Simulation summary

formula	space group	system	theory	remark	surface energy σ [J/m²]
orthorhombic AuCa₃Pt₂	No. 65	(100)-oriented surface, 9.8 Å slab	MACE-MPA-0 (machine-learned potential)	-	0.6
hexagonal Si₂V	-	(112̄0)-oriented surface, 9.8 Å slab	HSE06	doubtful: it includes the strain energy of another functional's geometry	2.4
tetragonal Mo₅Ta₃	No. 139	(100)-oriented surface, 11.2 Å slab	HSE06	doubtful: it includes the strain energy of another functional's geometry	3.1
tetragonal Pt₃VZn₂	No. 123	(101)-oriented surface, 10.7 Å slab	r²SCAN	doubtful: the cell, or its vacuum, may be too small for this result	2.0